First-principles data

r2SCAN run on Rb2AcF6 (Immm) finished: electrons per atom (filled shells, Rb 4p) = 6.0, band centre from the Fermi level (filled shells, Rb 4p) = -6.48 eV, electrons per atom (filled shells, Ac 6d) = 0.9, band centre from the Fermi level (filled shells, Ac 6d) = -1.64 eV, electrons per atom (filled shells, Ac 5f) = 0.4, band centre from the Fermi level (filled shells, Ac 5f) = -1.08 eV
r2SCAN run on Hf3Fe4Ge2Si2 (Immm, orthorhombic) finished: electrons per atom (filled shells, Hf 5d) = 3.2, band centre from the Fermi level (filled shells, Hf 5d) = -2.83 eV, electrons per atom (filled shells, Fe 3d) = 6.8, band centre from the Fermi level (filled shells, Fe 3d) = -2.52 eV, electrons per atom (filled shells, Ge 4s) = 1.3, band centre from the Fermi level (filled shells, Ge 4s) = -9.59 eV